DFT results

HSE06 hybrid DFT gives CuGa3As2Te2 [P-4m2, tetragonal] a calculated direct gap Eg,dir of 0.843 eV.
DFT-LDA predicts that RbTlInNbTe4 [I222, orthorhombic] has a calculated bandgap of 1.05 eV.
HSE06 hybrid DFT predicts that HgZn3SeTe3 [Pmm2, orthorhombic] has a cell parameter a of 4.337 Å, a lattice constant b of 8.716 Å, a cell parameter along the c axis of 6.110 Å, a theoretical density of 6.173 g/cc, a mean nearest-neighbour distance of 2.607 Å and a mean Te–neighbor distance (4 nearest neighbors) of 2.707 Å.
HSE06 hybrid DFT gives hexagonal perovskite Ba5Ta4O15 (+1.6% uniaxial deformation along [1-100]) a mean strain normal to the load axis of -0.420 %.
r2SCAN meta-GGA predicts that the barium magnesium telluride BaMgTe2 [P4/mmm, tetragonal] has a theoretical density of 4.709 g/cc, a mean nearest-neighbour distance of 3.324 Å, a mean Ba–neighbor distance (6 nearest neighbors) of 3.325 Å and a mean Mg–neighbor distance (6 nearest neighbors) of 3.325 Å.
DFT (PBEsol) gives the potassium tin hydride KSnH [Ama2, orthorhombic] (-3% (001) biaxial strain) a lowest optical-branch frequency at the BZ center (negative for an imaginary mode) of -36.58 1/cm.
vdW-DF2 predicts that Sr8BaLaZn2 [I4/mmm] has an E_f of -0.08 eV atom⁻¹.
r2SCAN meta-GGA gives the Pd-In compound Pd2In3 [P-3m1, trigonal] (-2.4% (0001) biaxial strain) a theoretical density of 9.536 g/cc, a mean nearest-neighbour distance of 2.738 Å and a maximum first-shell In–neighbour separation r_max of 3.268 Å.
AM05 predicts that In4Al2AsSb5 [P3m1, trigonal] (+2% (0001) biaxial strain) has a strain energy of 7.408 meV atom⁻¹ and an average in-plane normal stress (+ tensile, − compressive) of 1.811 GPa.
r2SCAN+rVV10 gives the Ca-Ir-Ni compound Ca2IrNi [R3m, rhombohedral] a volume per atom of 26.5 Å³ per atom.
rSCAN gives Hg2SnSiBi4 [I-4] (remark: doubtful: it includes the strain energy of another functional's geometry) an E_f of 0.19 eV atom⁻¹.
HISS gives In2SnSe5 [P1] a calculated bandgap of 2.24 eV.